Calculated properties

* In2C3N6 (space group C2/m), -3% uniaxial strain along [100]: PBEsol energy relative to the unstrained structure 2.384 meV/atom, uniaxial stress (+ tensile, − compressive) -2.177 GPa
* InGaBP3 (space group P6_3mc, hexagonal), under biaxial strain of -2% in the (0001) plane: PBEsol energy relative to the unstrained structure 7.983 meV/atom, direction-averaged in-plane stress σip (positive for tension) -3.496 GPa
* TiNbMoZn (space group P4mm, tetragonal), uniaxially strained by -3% along [001]: PET-OMat-S (machine-learned potential) energy relative to the unstrained structure 5.477 meV/atom, uniaxial stress (+ tensile, − compressive) -3.665 GPa
* Ca6S5Se (space group C2/m, monoclinic), under uniaxial strain of -3% in the [100] direction, other dimensions fixed: vdW-DF3-opt2 energy relative to the unstrained structure 7.722 meV/atom, uniaxial stress (+ tensile, − compressive) -3.642 GPa
* Ca3Tl3SeS2Cl3 (space group Cm), +2% uniaxial strain along [100]: r2SCAN+rVV10 energy relative to the unstrained structure 1.497 meV/atom, uniaxial stress (+ tensile, − compressive) 0.860 GPa
* Ga5Al3Sb4As4 (space group Amm2), +3% uniaxial strain along [100]: PET-OMat-S (machine-learned potential) energy relative to the unstrained structure 6.204 meV/atom, uniaxial stress (+ tensile, − compressive) 2.408 GPa
* CdY2Ag (space group P4/mmm, tetragonal), under biaxial strain of +2.4% in the (001) plane: HSE06 (remark: doubtful) energy relative to the unstrained structure 10.53 meV/atom
* moganite (SiO2) (space group C2/c, monoclinic), under biaxial strain of +0.5% in the (010) plane: BKS (force field) (remark: doubtful) energy relative to the unstrained structure 0.381 meV/atom, direction-averaged in-plane stress σip (positive for tension) 0.986 GPa